Simulation summary

Calculations on orthorhombic Y3AmV4O16 (C222, no. 21) with HSE06 yield a calculated band-gap energy of 2.91 eV.
With HSE06, we obtain for monoclinic RbK2YF6 (P2_1/c, no. 14) a calculated band-gap energy of 8.47 eV.
With HSE06, we obtain for orthorhombic NH4CoPO4·H2O (Pnma, no. 62) a calculated band-gap energy of 4.64 eV.
Calculations on rhombohedral Tl2InNpI6 (R3, no. 146) with r2SCAN+rVV10 yield a calculated band-gap energy of 1.65 eV.
With HSE06, we obtain for orthorhombic Cs2GaTiBr6 (Immm, no. 71) a calculated band-gap energy of 2.40 eV.
With HSE06, we obtain for Rb3CaAs2O6 (P-3m1) a calculated band-gap energy of 0.00 eV.
Calculations on tetragonal CsIF8 (P4/nmm, no. 129) with r2SCAN yield a calculated band-gap energy of 2.57 eV.
With r2SCAN, we obtain for tetragonal ZrPd15Sn4 (P4/mmm, no. 123) a calculated band-gap energy of 0.00 eV.